A Zn atom (bonded to 4 O; 3.77 Å from the defect) at interstitial H (charge +1; as a hydroxyl; nearest metals Zn at 2.3 Å, Ga at 2.6 Å, Ga at 2.7 Å, In at 2.9 Å and Zn at 2.9 Å) in a-InGaZnO (In:Ga:Zn = 1:1:4) was studied in r2SCAN meta-GGA (remark: not checked against measurements; a learned potential made the glass; without the cell's charged background, about 0.2 eV higher per unit of positive charge; with the core hole its sign may differ), where its initial-state Zn 1s binding-energy shift (relative to its element's mean in the defect-free film) equals -0.05 eV and its initial-state Zn 1s binding-energy shift (relative to the same atom without the defect) equals 0.04 eV.

A Na(In) center in InP (charge -1, spin 1/2, about C3v symmetry, nucleus: P with 4 In at 2.56 Å, 3.86 Å from the atom with the most spin, mean of 3 alike) was studied in HSE06 hybrid DFT (remark: the isotropic part lacks core polarization), where its principal ³¹P hyperfine value (smallest in size) equals 9.42 MHz, its principal ³¹P hyperfine value (middle in size) equals 10.2 MHz and its principal ³¹P hyperfine value (largest in size) equals 65.7 MHz.

Within HSE06 hybrid DFT, an added O atom (bonded to 2 Si at 1.58 to 1.78 Å with an angle of 127°; 3.3 Å into the amorphous Si4O5N2 from the interface) at a Si dangling bond (backed by two N and one O) with added O (charge -1; 2.7 Å into the amorphous Si4O5N2 from the interface) in a stack of Si4O5N2 on (001) silicon (remark: one small model of the interface) is found to have an intrinsic-atomic-orbital (IAO) charge of O (ground state) of -0.94 e.

An O atom (bonded to 1 In, 1 Ga and 2 Zn; 2.87 Å from the defect) at an O vacancy holding two H (charge 0; as two H on metals; the missing O was bonded to 3 In and 1 Zn; nearest metals In at 2.0 Å, Zn at 2.3 Å, In at 2.5 Å, In at 2.5 Å and Zn at 2.6 Å) in a-InGaZnO (In:Ga:Zn = 2:1:3) was studied in r2SCAN meta-GGA (remark: such values missed their lab check; a learned potential made the glass), where its quadrupole coupling C_Q of ¹⁷O equals -1.93 MHz and its field-gradient asymmetry η equals 0.83.